Calculated properties

Compound, Symmetry, System, Method, Remark, Result
monoclinic Zr2O2TeS, "P2_1, monoclinic", -, GGA-PBE, -, lattice constant a 5.917 Å; lattice constant b 5.909 Å; lattice constant c 5.959 Å
hcp aluminium, "P6_3/mmc, hexagonal", "neutral native Al interstitial (Al_i), 48-atom cell, chemical potentials of the pure elements", GGA-PBEsol, -, defect formation energy 2.69 eV
hafnium(IV) selenide, -, atomically thin sheet, vdW-DF-cx, -, ionization energy 5.70 eV
BaTi2As2O, P4/mmm, "neutral As interstitial, 24-atom cell, from the pure elements", GGA-PBE, -, defect formation energy 1.59 eV
rhombohedral Sc3AlN4, "R-3m, rhombohedral", "S substitutional on N (SN) (next to 6 Sc), 6.25% S substitution", GGA-PBEsol, -, lattice constant a 3.124 Å; lattice constant c 30.56 Å; mean distance from the doped site to its 6 nearest neighbours 2.369 Å; change in volume per atom 3.098 %
Nb5C2N3, P-6m2, "Si substituting for C, 1 in 8", GGA-PBE, doubtful: it includes the strain energy of another functional's geometry, substitution energy 3.08 eV
BiSbTe3, P2/m, "sheet, 2 layers", LDA, -, ionization energy 5.07 eV
SnSSe, P3m1, "neutral Sn vacancy (next to 3 S and 3 Se), 36-atom cell, from the pure elements", PBE+D3(BJ), -, defect formation energy 5.03 eV